First-principles data

Calculations on a neutral C-on-N antisite defect (C_N) (site 1 of 2) in Al2C3N3Zr8 (No. 164) (48-atom simulation cell) with r2SCAN yield an average DOS within approximately ±0.4 eV of the Fermi level of 0.259 states/eV per atom.
Calculations on Be substituting for Al (Be_Al) (site 1 of 2) in D022 tantalum trialuminide (dopant: Be, 3.7%) with PBEsol yield an average DOS within approximately ±0.4 eV of the Fermi level of 0.205 states/eV per atom.
Calculations on AgPt2Sc (No. 139) with r2SCAN+rVV10 yield an average DOS within approximately ±0.4 eV of the Fermi level of 0.330 states/eV per atom.
Calculations on indium (No. 229) with PBEsol yield an average DOS within approximately ±0.4 eV of the Fermi level of 0.493 states/eV per atom.